First-principles data

r²SCAN predicts that PdInSn (R3m) has a volume of 21.7 Å³ per atom.